Computed values

When Ta2PdS6 (space group C2/m) (+1.5% biaxial strain in the (001) plane, other dimensions held) is calculated with rev-vdW-DF2, the density of electronic states g(E) within roughly 0.2 eV on either side of the Fermi level is 0.105 states/eV per atom. When SrPd2In (space group Pmma) (+2% biaxial strain in the (001) plane) is calculated with SCAN, the density of electronic states g(E) within roughly 0.2 eV on either side of the Fermi level is 0.390 states/eV per atom. We ran vdW-DF2 on Rh2MnIn (space group P4/mmm) and found that its density of electronic states g(E) within roughly 0.2 eV on either side of the Fermi level is 0.684 states/eV per atom, its ⟨v_F⟩ is 2.466 10⁵ m/s, its spin polarisation of the electronic states near the Fermi level is 56.28 % and its largest on-site spin moment is 3.666 μ_B. We ran r2SCAN+rVV10 on CoPt3Ni4 (space group C2/m) and found that its density of electronic states g(E) within roughly 0.2 eV on either side of the Fermi level is 0.781 states/eV per atom, its spin polarisation of the electronic states near the Fermi level is -61.34 % and its largest on-site spin moment is 2.078 μ_B. When Mg2In6N (space group Fm-3m) is calculated with rMS-RPBEl (remark: doubtful), the density of electronic states g(E) within roughly 0.2 eV on either side of the Fermi level is 0.332 states/eV per atom. When CoNi3S4 (space group P-43m) is calculated with DFT-PBEsol, the density of electronic states g(E) within roughly 0.2 eV on either side of the Fermi level is 0.731 states/eV per atom, the spin polarisation of the electronic states near the Fermi level is 30.68 % and the largest on-site spin moment is 0.986 μ_B. When CoPtNi2Ag4 (space group I4mm) is calculated with HISS, the density of electronic states g(E) within roughly 0.2 eV on either side of the Fermi level is 0.276 states/eV per atom, the spin polarisation of the electronic states near the Fermi level is -15.55 % and the largest on-site spin moment is 2.604 μ_B. We ran DFT (LDA) on PbSnBi2 (space group I-42d) and found that its density of electronic states g(E) within roughly 0.2 eV on either side of the Fermi level is 0.701 states/eV per atom.